formula, system, functional, remark, A_iso(¹³⁹La) [MHz], anisotropic HF constant b of ¹³⁹La (defined by A∥ = a + 2b) [MHz]
hexagonal La₂O₃, "complex formed by a substitutional Al impurity at the La site and the H interstitial (Al_La–Hᵢ), charge 0, spin 1/2, about C1 symmetry, nucleus: La with 7 O at 2.33 to 2.80 Å and 1 H at 2.69 Å, with the most spin", DFT-HSE06, this charge is never the stable one; the cell is far too small for this state; the isotropic part lacks core polarization, 53.0, 10.5
m-HfO₂, "complex formed by a substitutional La impurity at the Hf site and a substitutional Zr impurity at the Hf site (LaHf–ZrHf), charge +1, spin 1, about C1 symmetry, nucleus: La with 7 O at 2.31 to 2.42 Å, part of the defect, 2.34 Å from the atom with the most spin", r2SCAN on HSE06 geometries, the isotropic part lacks core polarization, 106, -19.4